Simulation summary

Cd6Zn2Se5Te3 [P3m1], +2.25% shear strain between [0001] and [1-100] | TPSSh | calculated minimum direct energy gap: 0.815 eV
TiZr5C6 [C2/m] | PET-MAD-S 1.6 (machine-learned potential) | heat of formation: -1.0 eV/atom